First-principles data

K3SiTe3 in C2/m, no. 12 was studied in r2SCAN+rVV10, where its G equals 11 GPa and its Young's modulus equals 26 GPa.

Within DFT-r2SCAN, the (110) face of C4A3 in I-43m, no. 217 is found to have a surface energy of 1.3 J/m^2.